Crystal  Space group  Case  Method  Remark  Result
MgCdZn₂S₄  Amm2  -  LDA  -  ΔHf -0.99 eV per atom
Mg₆Ga₂N  Fm-3m  -  GGA-PBEsol  -  D(E) averaged from about 0.4 eV below to about 0.4 eV above EF 0.394 states/eV per atom; frequency of the highest optical mode at Γ in the computed cell 481.2 cm⁻¹
CaMnF₆  R-3  ε_biax = +1.5% in the (0001) plane  GGA-PBEsol  -  largest atomic spin magnetic moment 2.477 Bohr magnetons; energy difference ΔE with respect to the unstrained lattice 0.221 meV atom⁻¹; mean in-plane stress (negative in compression) 0.165 GPa
Cs₃AgTe  P6₃/m  -1% [0001] uniaxial strain  r²SCAN  doubtful  D(E) averaged from about 0.2 eV below to about 0.2 eV above EF 0.345 states/eV per atom